Simulation summary

Si(100)-(2×1), with one OH and one H on each dimer, and every OH on the same side of the row, Sn atom (in C6H19N3Sn; bonded to 3 N, and to Si of the surface) of reacted Sn(NMe2)4 (split into C6H19N3Sn (with H from the slab, on Si) and C2H6N (on Si)), coverage 0.85 per nm²
functional: PBEsol ΔSCF on r2SCAN+rVV10 geometries
remark: not checked against measurements; other products may be lower
core-level Sn 3d5/2 binding-energy shift (relative to Sn bonded to 4 N in gaseous Sn(NMe2)4): -0.48 eV

gaseous tin tetrachloride (SnCl4), Sn atom (bonded to 4 Cl), isolated molecule
functional: r2SCAN ΔSCF on r2SCAN+rVV10 geometries
core-level Sn 3d5/2 binding-energy shift (relative to Sn bonded to 4 C in gaseous SnMe4): 3.72 eV
initial-state part of the Sn 3d5/2 shift (relative to Sn bonded to 4 C in gaseous SnMe4): 3.60 eV
final-state (screening) part of the Sn 3d5/2 shift (relative to Sn bonded to 4 C in gaseous SnMe4): 0.12 eV

hydroxylated α-cristobalite SiO$_2$(101) (single silanols, 4.9 OH/nm²), Sn atom (in C4H13N2Sn; bonded to H and 2 N, and to O of the surface) of the adsorbed product of the step O-Sn(NMe2)3* → O-SnH(NMe2)2* + MeN=CH2 (earlier: Sn(NMe2)4 binds at O-H and loses NMe2 as HNMe2), coverage 0.61 per nm²
functional: r2SCAN ΔSCF on r2SCAN+rVV10 geometries
remark: not checked against measurements; the product may have lower forms
core-level Sn 3d5/2 binding-energy shift (relative to Sn bonded to 4 N in gaseous Sn(NMe2)4): 1.66 eV
initial-state part of the Sn 3d5/2 shift (relative to Sn bonded to 4 N in gaseous Sn(NMe2)4): 1.98 eV
final-state (screening) part of the Sn 3d5/2 shift (relative to Sn bonded to 4 N in gaseous Sn(NMe2)4): -0.32 eV

bare (110) surface of rutile SnO$_2$, surface Sn atom (bonded to 5 O, and to Cl of the adsorbate; 1.3 Å below the adsorbate-free surface's top heavy atom; one of 2 alike) beside the adsorbed product of the step MoO2Cl2 → MoO2Cl* + Cl*, coverage 0.78 per nm²
functional: HSE06 ΔSCF on r2SCAN+rVV10 geometries
remark: its lab check passed, but had no case like this; the product may have lower forms
tin 3d5/2 core-electron binding energy shift (ΔCEBE) from the same level in the substrate: 0.19 eV

gaseous bis(bis(trimethylsilyl)amido)tin (Sn(hmds)2), Sn atom (bonded to 2 N), isolated molecule
functional: r2SCAN ΔSCF on r2SCAN+rVV10 geometries
core-level Sn 3d5/2 binding-energy shift (relative to Sn bonded to 4 C in gaseous SnMe4): 0.51 eV
initial-state part of the Sn 3d5/2 shift (relative to Sn bonded to 4 C in gaseous SnMe4): 0.87 eV
final-state (screening) part of the Sn 3d5/2 shift (relative to Sn bonded to 4 C in gaseous SnMe4): -0.36 eV

gaseous tetraethyltin (SnEt4), Sn atom (bonded to 4 C), isolated molecule
functional: HSE06 ΔSCF on r2SCAN+rVV10 geometries
core-level Sn 3d5/2 binding-energy shift (relative to Sn bonded to 4 C in gaseous SnMe4): -0.46 eV

(0001)-oriented wurtzite-phase ZnO, surface-hydroxylated to 5.6 bridging OH groups/nm², Sn atom (in C6H18N3Sn; bonded to 3 N, and to 2 O of the surface) of the adsorbed product of the step O-H* + Sn(NMe2)4 → O-Sn(NMe2)3* + HNMe2, coverage 0.92 per nm²
functional: HSE06 ΔSCF on r2SCAN+rVV10 geometries
remark: not checked against measurements; the slab has an unscreened polarization field; the product may have lower forms
core-level Sn 3d5/2 binding-energy shift (relative to Sn bonded to 4 N in gaseous Sn(NMe2)4): -2.28 eV

gaseous tin dichloride (SnCl2), Sn atom (bonded to 2 Cl), isolated molecule
functional: HSE06 ΔSCF on r2SCAN+rVV10 geometries
core-level Sn 3d5/2 binding-energy shift (relative to Sn bonded to 4 C in gaseous SnMe4): 3.06 eV

Ru(0001) fully covered with fcc-site H, Sn atom (in C6H18N3Sn; bonded to 3 N, and to Ru of the surface) of reacted Sn(NMe2)4 (split into C6H18N3Sn (on Ru) and C2H7N (with H from the slab, with no bond to the surface)), coverage 0.99 per nm²
functional: PBEsol ΔSCF on r2SCAN+rVV10 geometries
remark: not checked against measurements; other products may be lower
core-level Sn 3d5/2 binding-energy shift (relative to Sn bonded to 4 N in gaseous Sn(NMe2)4, after adding the adsorbate-free surface's work function): -1.14 eV

gaseous (tert-butyl)tris(dimethylamido)tin (Sn(tBu)(NMe2)3), Sn atom (bonded to 3 N and C), isolated molecule
functional: r2SCAN ΔSCF on r2SCAN+rVV10 geometries
core-level Sn 3d5/2 binding-energy shift (relative to Sn bonded to 4 C in gaseous SnMe4): -0.05 eV
initial-state part of the Sn 3d5/2 shift (relative to Sn bonded to 4 C in gaseous SnMe4): 0.29 eV
final-state (screening) part of the Sn 3d5/2 shift (relative to Sn bonded to 4 C in gaseous SnMe4): -0.34 eV